Formula	Space group	System	Theory	Remark	VBM depth below vacuum [eV]
KBr3	P-1, triclinic	(110) surface plane, 10.9 Å thick film	GGA-PBEsol	-	6.5
VSnS4	Imma, orthorhombic	(110) surface plane, 4.9 Å thick film	HSEsol	doubtful	6.4
GeO	-	sheet	r²SCAN	-	6.1
Ag2CdSiSeTe3	Cm, monoclinic	(010) surface plane, 13.1 Å thick film	r²SCAN+D3(BJ)	-	5.4
YFeF6	C2/m, monoclinic	(100) surface plane, 10.5 Å thick film	HSE	-	10.8
SiP	-	two-dimensional (2D) nanosheet	r²SCAN+rVV10	-	6.2
WMoVSe6	-	two-dimensional (2D) nanosheet	r²SCAN+rVV10	-	5.6
stannite Cu2HgGeTe4	I-42m	(100) surface, 12.3 Å film	r²SCAN	-	4.8
SrHOBr	P63mc, hexagonal	(11-20) surface plane, 6.2 Å thick film	r²SCAN	-	6.1
Ca2SnS4	Pbam	(100) surface, 17.6 Å film	r²SCAN	-	5.6
Al2Se3	Imm2, orthorhombic	(110) surface plane, 10.9 Å thick film	BLYP	-	6.0
Zr2Sn3S7Se3	Cm, monoclinic	two-dimensional (2D) nanosheet, 2 monolayers	rVV10	-	6.3
NaAgCdSe2	P3m1, trigonal	(11-20) surface plane, 6.5 Å thick film	vdW-DF-cx	-	4.9
Sr3Al2O6	I4/mmm, tetragonal	(101) surface plane, 3.7 Å thick film	GGA-PBEsol	-	4.9
NaBGeO4	I-4, tetragonal	(100) surface plane, 12.1 Å thick film	vdW-DF-cx	-	6.4
Sc2InN3	Pmmn	(010) surface, 9.1 Å film	r²SCAN+SOC	-	4.0